Computed values

When vacancy-compensated Mg-substituted B1-Al₀.₆₇Sc₀.₃₃N (dopant cation fraction 12.5%, 4.17% of N sites empty) (stress-free, Al₂₆Sc₁₆Mg₆N₄₆ SQS supercell, one configuration) is calculated with HSE06 on r²SCAN+rVV10 geometries (remark: the same calculation in r2SCAN+rVV10 missed its lab check), the energy relative to the wurtzite phase is 17.8 meV per formula unit.
We ran r²SCAN+rVV10 on zincblende AlN with 25% Lu cation substitution (stress-free, Al₃₆Lu₁₂N₄₈ SQS supercell, one configuration) (remark: not checked against measurements) and found that its energy relative to the wurtzite phase is 105.6 meV per formula unit.
We ran r²SCAN+rVV10 on layered hexagonal GaN (layers constrained to be planar) co-doped with 2.08% Zn on the cation sublattice and 2.08% O on the anion sublattice (stress-free, Ga₄₇ZnN₄₇O SQS supercell, one configuration) (remark: not checked against measurements) and found that its energy relative to the wurtzite phase is 476.6 meV per formula unit.
When cubic rocksalt (B1) AlN with 8.33% gallium substitution on the cation sublattice (stress-free, Al₄₄Ga₄N₄₈ SQS supercell, one configuration) is calculated with HSE06 on r²SCAN+rVV10 geometries (remark: the same calculation in r2SCAN+rVV10 missed its lab check), the energy relative to the wurtzite phase is 360.0 meV per formula unit.
We ran r²SCAN+rVV10 on rock salt Al0.75Sc0.25N with Zn on 4.17% of the cation sites and O on 4.17% of the anion sites (stress-free, one quasi-random Al34Sc12Zn2N46O2 cell) (remark: this method missed its lab check) and found that its energy relative to the wurtzite phase is 178.1 meV per formula unit.
We ran DFT-LDA on O-doped layered hexagonal Al₀.₈₃Sc₀.₁₇N, held flat, with O on 12.5% of anion sites and 4.17% of cation sites vacant for compensation (stress-free, Al₃₈Sc₈N₄₂O₆ SQS supercell, one configuration) (remark: not checked against measurements) and found that its energy relative to the wurtzite phase is 82.0 meV per formula unit.
When zinc blende Al0.67Sc0.33N with O on 12.5% of the anion sites and compensating vacancies on 4.17% of the cation sites (stress-free, one quasi-random Al30Sc16N42O6 cell) is calculated with HSE06 on r²SCAN+rVV10 geometries (remark: not checked against measurements), the energy relative to the wurtzite phase is 113.4 meV per formula unit.
We ran DFT (r2SCAN) on layered hexagonal (held flat) AlN with B on 8.33% of the cation sites, with the dopants filling adjacent basal planes in turn (stress-free, Al44B4N48 cell) (remark: not checked against measurements) and found that its energy relative to the wurtzite phase is 296.5 meV per formula unit.
When rock salt AlN with Zn on 4.17% of the cation sites and Hf on 4.17% of the cation sites (stress-free, one quasi-random Al44Zn2Hf2N48 cell) is calculated with DFT (r2SCAN) (remark: the same calculation in r2SCAN+rVV10 missed its lab check), the energy relative to the wurtzite phase is 351.2 meV per formula unit.
When zincblende ZnO with 50% Mg cation substitution (stress-free, Zn₂₄Mg₂₄O₄₈ SQS supercell, one configuration) is calculated with DFT (PBEsol) (remark: not checked against measurements), the energy relative to the wurtzite phase is 23.9 meV per formula unit.
When cubic rocksalt (B1) AlN with 16.7% boron substitution on the cation sublattice (stress-free, Al₄₀B₈N₄₈ SQS supercell, one configuration) is calculated with DFT-LDA (remark: the same calculation in r2SCAN+rVV10 missed its lab check), the energy relative to the wurtzite phase is 366.2 meV per formula unit.
When cubic rocksalt (B1) Ga₀.₇₅Sc₀.₂₅N with 33.3% aluminum substitution on the cation sublattice (stress-free, Ga₂₀Al₁₆Sc₁₂N₄₈ SQS supercell, one configuration) is calculated with r²SCAN+rVV10 (remark: this method missed its lab check), the energy relative to the wurtzite phase is 350.9 meV per formula unit.
We ran DFT (PBEsol) on ZB Zn₀.₆₇Mg₀.₃₃O containing gallium dopants on 12.5% of cation sites and compensating cation vacancies at a site fraction of 6.25% (stress-free, Zn₂₃Mg₁₆Ga₆O₄₈ SQS supercell, one configuration) (remark: not checked against measurements) and found that its energy relative to the wurtzite phase is 37.8 meV per formula unit.
We ran DFT-LDA on zincblende GaN with 8.33% La cation substitution (stress-free, Ga₄₄La₄N₄₈ SQS supercell, one configuration) (remark: not checked against measurements; sensitive to the k-mesh or electronic state) and found that its energy relative to the wurtzite phase is 14.7 meV per formula unit.
We ran DFT (PBEsol) on (Zn, V) co-doped layered hexagonal AlN with 25% Zn and 12.5% V on the cation sites, layers held flat (stress-free, Al₃₀Zn₁₂V₆N₄₈ SQS supercell, one configuration) (remark: not checked against measurements) and found that its energy relative to the wurtzite phase is 153.0 meV per formula unit.
When (Ca, Zr) co-doped layered hexagonal GaN with 12.5% Ca and 12.5% Zr on the cation sites, layers held flat (stress-free, Ga₃₆Ca₆Zr₆N₄₈ SQS supercell, one configuration) is calculated with HSE06 on r²SCAN+rVV10 geometries (remark: not checked against measurements), the energy relative to the wurtzite phase is 283.9 meV per formula unit.
We ran r²SCAN+rVV10 on zinc blende GaN with Sb on 25% of the cation sites (stress-free, one quasi-random Ga36Sb12N48 cell) (remark: not checked against measurements) and found that its energy relative to the wurtzite phase is 33.8 meV per formula unit.
We ran DFT-LDA on zinc blende GaN with La on 4.17% of the cation sites (stress-free, one quasi-random Ga46La2N48 cell) (remark: not checked against measurements) and found that its energy relative to the wurtzite phase is 16.8 meV per formula unit.
When zincblende AlN with 41.7% Cr cation substitution (stress-free, Al₂₈Cr₂₀N₄₈ SQS supercell, one configuration) is calculated with HSE06 on r²SCAN+rVV10 geometries (remark: not checked against measurements; a structure wasn't relaxed in its final electronic state; an electronic state is unsure; a structure has almost no gap, so the k-mesh may be too coarse), the energy relative to the wurtzite phase is 33.5 meV per formula unit.
We ran r²SCAN+rVV10 on zinc blende GaN with Sc on 58.3% of the cation sites (stress-free, one quasi-random Sc28Ga20N48 cell) (remark: not checked against measurements) and found that its energy relative to the wurtzite phase is 125.6 meV per formula unit.
When GaN in the flat-layer P6_3/mmc-type hexagonal structure (planarity imposed), cation sites 6.25% occupied by Ge and 2.08% vacant for charge neutrality (stress-free, Ga₄₄Ge₃N₄₈ SQS supercell, one configuration) is calculated with DFT (r2SCAN) (remark: not checked against measurements), the energy relative to the wurtzite phase is 457.2 meV per formula unit.
When (Zn, Nb) co-doped layered hexagonal GaN with 8.33% Zn and 4.17% Nb on the cation sites, layers held flat (stress-free, Ga₄₂Zn₄Nb₂N₄₈ SQS supercell, one configuration) is calculated with DFT (PBEsol) (remark: not checked against measurements), the energy relative to the wurtzite phase is 391.7 meV per formula unit.
We ran HSE06 on r²SCAN+rVV10 geometries on zincblende AlN with 20.8% Sc cation substitution (stress-free, Al₃₈Sc₁₀N₄₈ SQS supercell, one configuration) (remark: not checked against measurements) and found that its energy relative to the wurtzite phase is 93.3 meV per formula unit.
We ran r²SCAN+rVV10 on zinc blende GaN co-doped with 4.17% Zn and 2.08% Ta on the cation sites (stress-free, Ga₄₅Zn₂TaN₄₈ SQS supercell, one configuration) (remark: not checked against measurements) and found that its energy relative to the wurtzite phase is 23.0 meV per formula unit.